DFT results

monoclinic AsSeI in #14 by r2SCAN+rVV10 => E<sub>form</sub> -0.18 eV/atom
Fe2CoAs3 in Cmc21 by r²SCAN => E<sub>form</sub> -0.10 eV/atom